Calculated properties

We ran r2SCAN on Cr2P in P-62m and found that its ε″ (interband, 0.5 eV) is 29, its ε″ (interband, 0.75 eV) is 37, its ε″ (interband, 1 eV) is 29, its ε″ (interband, 1.25 eV) is 21, its ε″ (interband, 1.5 eV) is 16 and its ε″ (interband, 2 eV) is 15.

When Mg3CrBr8 in C2/m is calculated with r²SCAN+U+rVV10, the magnetic moment per atom is 0.00 μB/atom.

We ran r²SCAN+U on Rb7Fe2O8 in P2_1/c and found that its electron effective mass for density of states calculations is 6.2 m_0, its conduction band effective density of states Nc at 300 K is 3.8e+20 cm^-3, its energy difference from the first conduction band to the next with the same spin is 0.00 eV, its separation between Ec↑ and Ec↓ is 1.42 eV, its effective mass of a hole (m*h) is 21 m_0 and its mdh* is 8.7 m_0.

When YSc2In3Se6 in C2/m is calculated with r²SCAN+rVV10, the mean atoms-in-molecules (AIM) basin volume for Y is 15.0 Å³, the mean atoms-in-molecules (AIM) basin volume for Sc is 11.0 Å³, the mean atoms-in-molecules (AIM) basin volume for In is 27.3 Å³ and the mean atoms-in-molecules (AIM) basin volume for Se is 32.2 Å³.